Computed values

* HgK3Br5 [I4/mcm, no. 140]: r²SCAN+rVV10 computed VBM–CBM gap 2.43 eV
* Sr2ZnRhO6 [Fm-3m]: HSE06 computed VBM–CBM gap 0.96 eV
* Rb3Br2Cl [P-3m1, no. 164]: r²SCAN+rVV10 computed VBM–CBM gap 4.95 eV
* C6H16Cl4N2Pb [P21/c, no. 14]: HSE06 computed VBM–CBM gap 3.87 eV